Simulation summary

Q: What does r²SCAN give for a (11-21)-oriented surface of hexagonal Cr2P (#189) (terminated by 2 P, with 2 Cr beneath and, on the other side, CrP-terminated, with Cr beneath)?
A: The half the trace of the mean surface stress tensor (tensile positive) is 0.7 N/m.

Q: What does r²SCAN give for a (001)-oriented surface of tetragonal TiWN2 (#123) (TiN-terminated, with WN beneath and, on the other side, WN-terminated, with TiN beneath)?
A: The half the trace of the mean surface stress tensor (tensile positive) is 8.4 N/m.

Task: estimate the r²SCAN result for a (331)-oriented surface of cubic Ca2Ta2O6F (#227) (O-terminated, with F beneath and, on the other side, terminated by 2 O, with O beneath).
Answer: half the trace of the mean surface stress tensor (tensile positive) 1.6 N/m

Q: What does r²SCAN give for a (101)-oriented surface of tetragonal Cu3PO4 (#121) (terminated by a half layer of Cu, with O beneath)?
A: The half the trace of the mean surface stress tensor (tensile positive) is -1.2 N/m.

Task: estimate the r²SCAN result for a (102)-oriented surface of monoclinic Y2BiO5 (#14) (terminated by 2 Y, with YBi beneath and, on the other side, YBi-terminated, with 10 O beneath).
Answer: half the trace of the mean surface stress tensor (tensile positive) -0.2 N/m

Q: What does r²SCAN give for a (20-1)-oriented surface of monoclinic Sc5SiO5 (#12) (Sc2O3-terminated, with Sc beneath and, on the other side, Sc-terminated, with O beneath)?
A: The half the trace of the mean surface stress tensor (tensile positive) is 2.9 N/m.

Task: estimate the r2SCAN+rVV10 result for a (10-1)-oriented surface of triclinic Hg2(H4TeO6)(H6TeO6)·2H2O (#2) (terminated by a half layer of H, with H, HO, O, HO2 (out of HO3), Hg and Te beneath and, on the other side, H-terminated, with O (out of HO3), a half layer of H and H beneath).
Answer: half the trace of the mean surface stress tensor (tensile positive) -0.1 N/m

Task: estimate the r²SCAN result for a (20-21)-oriented surface of hexagonal Yb4Mg3H14 (#189) (terminated by 4 H (out of 5 H), with H beneath and, on the other side, terminated by H (out of 5 H), with H beneath).
Answer: half the trace of the mean surface stress tensor (tensile positive) 1.0 N/m

Q: What does r²SCAN give for a (210)-oriented surface of cubic Ti4O3N (#221) (terminated by a half layer of Ti2O2, with Ti2ON beneath)?
A: The half the trace of the mean surface stress tensor (tensile positive) is 3.2 N/m.

Task: estimate the r²SCAN result for the (21-31) surface of B13N2 (R-3m) (ending in half a plane of B over B, 2 B, N, B, N, 2 B, B, 2 B, 2 B and 2 B and, on the other side, ending in half a plane of B over 2 B, 2 B, B, 2 B, N, B, N, 2 B, B and 2 B).
Answer: half the trace of the mean surface stress tensor (tensile positive) 2.5 N/m

Task: estimate the r²SCAN result for the (103) surface of Sr5BiNi2O10 (I4/mmm) (ending in O over Sr and, on the other side, ending in Ni over O).
Answer: half the trace of the mean surface stress tensor (tensile positive) 0.3 N/m

Q: What does r²SCAN give for a (100)-oriented surface of cubic Ta8CN7 (#225) (Ta4N4-terminated, with Ta4CN3 beneath and, on the other side, Ta4CN3-terminated, with Ta4N4 beneath)?
A: The half the trace of the mean surface stress tensor (tensile positive) is 8.0 N/m.